formula & space group & system & method & remark & result \\
\hline
Mo₂S₈TiW & P3m1 & W_Mo⁰ defect (site 2 of 2), 36-atom simulation cell & HSEsol+SOC & - & DOS within ~0.4 eV of EF 0.097 states/eV per atom \\
Ag₃Al₄GaLa₂ & P4̄m2 & - & DFT (LDA) & - & DOS within ~0.4 eV of EF 0.506 states/eV per atom \\
NbMoCr2N2 & P4mm & neutral N vacancy (next to 1 Cr, 4 Mo and 1 Nb), 24-atom cell & LAK & - & DOS within ~0.4 eV of EF 0.432 states/eV per atom \\
La2YSn & P4/mmm & neutral Y-on-Sn antisite, 32-atom cell & DFT-PBEsol & - & DOS within ~0.4 eV of EF 1.208 states/eV per atom \\
Pd₄Sb₃SnSr₂ & P4̄m2 & Srᵢ⁰ defect, 30-atom simulation cell & DFT-HSE06 & - & DOS within ~0.4 eV of EF 0.361 states/eV per atom \\
BRu & Immm & - & DFT-r2SCAN & - & DOS within ~0.4 eV of EF 0.310 states/eV per atom \\
Pd4In3Al & R3 & neutral Pd-on-Al antisite, 32-atom cell & vdW-DF-cx & - & DOS within ~0.4 eV of EF 0.384 states/eV per atom \\
Ga3BN2As2 & P1 & - & DFT-r2SCAN & doubtful: the average over energy may be far from the value at the Fermi level itself, and can even change the other way & DOS within ~0.4 eV of EF 0.051 states/eV per atom \\
Y2Rh4AlGe3 & P-4m2 & - & M06-SX & - & DOS within ~0.4 eV of EF 0.393 states/eV per atom \\
N₆NbTiZr₄ & P3m1 & - & DFT-r2SCAN & - & DOS within ~0.4 eV of EF 0.373 states/eV per atom \\
Rh₉Sc₂W & P4/mmm & Cd_Sc defect, sublattice concentration 1/8 & DFT-r2SCAN & - & DOS within ~0.4 eV of EF 0.801 states/eV per atom \\
Co₃RuSi₈ & Fmmm & Ru_Si⁰ defect, 24-atom simulation cell & DFT-PBEsol & - & DOS within ~0.4 eV of EF 0.429 states/eV per atom \\
Sc4P3Se & Pm-3m & - & DFT (LDA) & - & DOS within ~0.4 eV of EF 0.231 states/eV per atom \\
Mo₂W₅ & R3̄m & v_W⁰ defect (next to 4 Mo and 4 W), 28-atom simulation cell & DFT-PBEsol & - & DOS within ~0.4 eV of EF 0.525 states/eV per atom \\
MnFePd3Ni3 & P4mm & - & LAK & - & DOS within ~0.4 eV of EF 0.482 states/eV per atom; near-EF spin polarization -44.44 %; highest spin magnetic moment among all atomic sites 3.881 μB \\
BaO₈Ta₅ & P4/m & Nᵢ⁰ defect, 28-atom simulation cell & DFT-HSE06 & - & DOS within ~0.4 eV of EF 0.165 states/eV per atom \\
La2TiIr3Si4 & P-4m2 & neutral H interstitial, 30-atom cell & SOGGA & - & DOS within ~0.4 eV of EF 0.624 states/eV per atom \\
C₃Hf₆N₂O & P1̄ & v_N⁰ defect, 36-atom simulation cell & DFT-HSE06 & - & DOS within ~0.4 eV of EF 0.206 states/eV per atom \\
Hf4Ta2Al3C3 & C2/c & neutral Al vacancy (site 1 of 2), 24-atom cell & DFT-HSE06 & - & DOS within ~0.4 eV of EF 0.371 states/eV per atom \\
TaNbN & P-3m1 & W substituting for Nb, 1 in 8 & DFT (LDA) & - & DOS within ~0.4 eV of EF 0.448 states/eV per atom \\
Co₄LaSi & Cmmm & - & DFT (LDA) & - & DOS within ~0.4 eV of EF 1.448 states/eV per atom; near-EF spin polarization -55.08 %; highest spin magnetic moment among all atomic sites 0.872 μB \\
B1 CNb & - & Br_C defect, sublattice concentration 1/16 & DFT-PBEsol & - & DOS within ~0.4 eV of EF 0.324 states/eV per atom \\
AuBaIn₃ & I4mm & Auᵢ⁰ defect, 25-atom simulation cell & DFT-HSE06 & - & DOS within ~0.4 eV of EF 0.334 states/eV per atom \\
Ta2NbIr & P42/mmc & neutral Ir vacancy, 32-atom cell & DFT-HSE06 & - & DOS within ~0.4 eV of EF 0.526 states/eV per atom \\